Formula	Space group	Functional	Remark	Mixing enthalpy with respect to P4/nmm PtNiSi and P4/nmm PtPdSi [meV per atom]
Pt4NiPd3Si4	I-42m	WC	doubtful: it includes the strain energy of another functional's geometry	11.58